Calculations on Cu2CdP8 [P21/c] with r2SCAN+rVV10 yield a volume of 17.9 Å³/atom.

With r2SCAN+rVV10, we obtain for PdBaF4 [I4/mcm, no. 140] a volume of 17.0 Å³/atom.